Computed values

rhombohedral Na<sub>3</sub>Y<sub>3</sub>PaSe<sub>8</sub> in #166 was studied in r²SCAN+rVV10, where its volume equals 27.0 Å^3/atom.